Simulation summary

When KH2PO3S (Cm) is calculated with r2SCAN meta-GGA, the Fröhlich α (holes) is 10.3.
We ran HSE06 hybrid DFT on Te on Ge's site in diamond-cubic Ge (Fd-3m) (remark: further charges may be stable) and found that its ε(2+/+) − E_v is 0.51 eV and its E_c − ε(2+/+) is 0.25 eV. As measured, Ge (Fd-3m) has a defect level below the conduction band of 0.3 eV (for Te, double donor, second ionization) and a defect level below the conduction band of 0.1 eV (for Te, double donor, 0/+).
We ran r²SCAN with HSE06 band edges on Mn replacing Cu (MnCu) in chalcopyrite CuAlS2 (I-42d, No. 122) (optimal growth conditions for forming the defect) and found that its defect formation energy at the valence band maximum (q = +1) is -0.87 eV.
When LiBa2Pt (R3m, No. 160) is calculated with r²SCAN+rVV10, the E_f is -0.47 eV per atom.
We ran r²SCAN + SOC on Ba4VN4 (P-1) (remark: The undoped crystal's own electrons and holes change the coefficient by 10 μV/K or more up to 10¹⁹ per cm³ at 300 K, up to 10²⁰ at 600 K and up to 10²⁰ at 900 K, and the second set's often at heavier doping and lower temperature too. Those values, of which some even have their sign reversed, hang on the gap, and on giving electrons and holes the same relaxation time. r2SCAN usually makes a gap too narrow. HSE06 gives these bands a gap of 0.36 eV) and found that its thermoelectric power of the undoped crystal at 900 K is -11 μV/K.
We ran r2SCAN meta-GGA on Y2Mo4O15 (P21/c, No. 14) (at T = 300 K) and found that its percentage share of four-phonon interactions in the scattering of heat-conducting phonons is 9 and its percentage of κ_lat carried by phonon coherences is 30.
We ran GW (G0W0@r²SCAN) on CuInGeSe4 (I-4, No. 82) and found that its calculated E_g is 1.78 eV. Experiment gives CuInGeSe4 (tetragonal) a band gap of 1.26 eV.
We ran r2SCAN meta-GGA on Ag5AuSn2 (Pbam, No. 55) and found that its principal EFG component V_zz at the Au site is -2.90 ×10²¹ V/m², its Au-site field-gradient asymmetry parameter is 0.98, its magnitude of C_Q(Au) is 38.3 MHz and its maximum gold nuclear quadrupole resonance (NQR) frequency is 22.0 MHz.
We ran r2SCAN meta-GGA on Ti (R-3m, No. 166) and found that its average Bader charge of Ti is 0.07 e.
We ran r²SCAN+rVV10 on Ga2Te2Se (Cc, No. 9) and found that its RMS atomic displacement (Se, a axis, 298 K) is 0.108 angstrom, its rms displacement of Se along the b axis at 298 K is 0.120 angstrom and its root-mean-square displacement of selenium along the c axis at 298 K is 0.102 angstrom.
When Fe4CoNi (C2/m, No. 12) is calculated with r²SCAN + SOC, the MAE is 0.025 meV per magnetic atom and the μ₀H_K is 0.36 T.
When KAg2F4 (C2/c, No. 15) is calculated with r²SCAN shifted to the HSE06 gap, the linear absorption coefficient (direct transitions, 589 nm) is 22 per μm.
When NaAg2OsBr8 (P2/m, No. 10) is calculated with r2SCAN meta-GGA, the paramagnetic Curie–Weiss temperature is -75 K.
We ran GW (G0W0@HSE06) on AuGeAs (C2) and found that its calculated SOC-corrected band gap is 0.46 eV.
We ran r²SCAN with HSE06 band edges on Ga on N's site in ScGa3N4 (Cm) (site 2a at 0.31 0 0.3, in the growth that favours it most) (remark: further charges may be stable) and found that its defect formation energy at the valence band maximum (q = +4) is -2.34 eV, its defect formation energy at the valence band maximum (q = +3) is -1.04 eV and its defect formation energy at the valence band maximum (q = +2) is 0.38 eV.
When ScSbTe3 (Pnma, No. 62) is calculated with r²SCAN + SOC (remark: The undoped crystal's own electrons and holes change the coefficient by 10 μV/K or more up to 10¹⁸ per cm³ at 600 K and up to 10¹⁹ at 900 K, and the second set's often at heavier doping and lower temperature too. Those values hang on the gap, and on giving electrons and holes the same relaxation time. r2SCAN usually makes a gap too narrow. HSE06 gives these bands a gap of 0.95 eV), the electrical conductivity per relaxation time σ/τ of the undoped material at 300 K is 2.7e-06 ×10¹⁸ per Ω m s.